DFT results

- gaseous Cu(nacnac)(C2H4), name: (N,N'-dimethyl-2,4-pentanediiminato)(ethylene)copper: ωB97M-V//ωB97X-D3(BJ) (remark: the ion is at best metastable) C 2p AO contribution to the excess-electron MO (rearranged anion) 72 %, N 2p AO contribution to the excess-electron MO (rearranged anion) 20 %, r.m.s. radius of the captured electron's orbital in the anion after structural rearrangement 2.4 angstrom